Computed values

r2SCAN+rVV10 run on pristine surface of amorphous InGaZnO₄, surface Zn atom (bonded to 3 O, and to O of the adsorbate; 1.8 Å below the adsorbate-free surface's top heavy atom) beside intact adsorbed Mo(CO)6, adsorbed at a surface density of 0.86 × 10¹⁴ per cm² (remark: one small patch, and a learned potential made the glass) finished: minimum Zn–O bond length = 1.88 angstrom, d_max(Zn–O) = 1.95 angstrom, r(Zn_surf–O_ads) = 2.25 angstrom
r2SCAN+rVV10 run on fluorinated wurtzite ZnO(10-10), with 11.9 F per nm², surface Zn atom (bonded to 3 O, and to Cl of the adsorbate; 2.6 Å below the adsorbate-free surface's top heavy atom) beside reacted MoO2Cl2 (split into ClMoO2 (on F, O and Zn) and Cl (on Zn)), coverage 0.75 per nm² (remark: the surface is metastable, as it has a lower form; other products may be lower) finished: minimum Zn–O bond length = 1.88 angstrom, d_max(Zn–O) = 1.98 angstrom, r(Zn_surf–Cl_ads) = 2.49 angstrom
r2SCAN+rVV10 run on α-cristobalite SiO₂(101) surface with 4.9 single silanol groups per nm², Zn atom (in C2H7HfO3Zn; bonded to 2 O and C) of the adsorbed product of the step Hf-O-H* + ZnEt2 → Hf-O-ZnEt* + C2H6 (earlier: HfCl4 binds at O-H and loses Cl as HCl, then H2O replaces the grafted group's Cl with OH, releasing HCl (three times)), adsorbed at a surface density of 0.61 × 10¹⁴ per cm² (remark: the product may have lower forms) finished: minimum Zn–O bond length = 1.86 angstrom, d_max(Zn–O) = 2.27 angstrom, interatomic distance between bonded Zn and C atoms = 1.92 angstrom, height z (z = 0 at the top heavy atom of the adsorbate-free surface) = 1.9 angstrom